Calculated properties

- reaction Al(acac)(CH3)2* → Al(acac)(CH3)* + CH3* on Mo(111), acac: acetylacetonate: harmonic transition-state theory on RPBE//rev-vdW-DF2 log10 of the forward rate constant in s⁻¹ (200 °C) 10.6, log10 of the forward rate constant in s⁻¹ (300 °C) 11.2, log10 of the forward rate constant in s⁻¹ (400 °C) 11.6, log10 of the backward rate constant in s⁻¹ (300 °C, per site at unit coverages) 7.0, log10 of the reaction probability per collision from the gas (300 °C) -0.8
- elementary step TiBr4(ads) + H(ads) → TiBr3(ads) + HBr(ads) on the Al-terminated (110) surface of Al3Ti: harmonic transition-state theory on optB88-vdW//rev-vdW-DF2 (remark: the same calculation in rev-vdW-DF2 missed its lab check on barriers; the program warned about an electronic state; only an estimate, as no saddle converged) log10 of the forward rate constant in s⁻¹ (200 °C, per site at unit coverages) -3.4, log10 of the forward rate constant in s⁻¹ (300 °C, per site at unit coverages) -0.3, log10 of the forward rate constant in s⁻¹ (400 °C, per site at unit coverages) 1.9, log10 of the backward rate constant in s⁻¹ (300 °C, per site at unit coverages) 11.8
- surface reaction CH3C(ads) → CH3(ads) + C(ads) on Si-terminated C49-TiSi2(021) (indexed with a < c < b): harmonic transition-state theory on RPBE//rev-vdW-DF2 log10 of the forward rate constant in s⁻¹ (200 °C) -2.1, log10 of the forward rate constant in s⁻¹ (300 °C) 0.5, log10 of the forward rate constant in s⁻¹ (400 °C) 2.4, log10 of the backward rate constant in s⁻¹ (300 °C, per site at unit coverages) -1.4
- fragmentation of the Si(CH3)2(OC(CF3)(CHC(CF3)(O))) adsorbate into surface-bound Si(CH3)(OC(CF3)(CHC(CF3)(O))) and CH3 species on the ruthenium (0001) surface: harmonic transition-state theory on r2SCAN+rVV10//rev-vdW-DF2 (remark: the same calculation in rev-vdW-DF2 missed its lab check on barriers) log10 of the forward rate constant in s⁻¹ (200 °C) 10.8, log10 of the forward rate constant in s⁻¹ (300 °C) 11.2, log10 of the forward rate constant in s⁻¹ (400 °C) 11.4, log10 of the backward rate constant in s⁻¹ (300 °C, per site at unit coverages) 5.4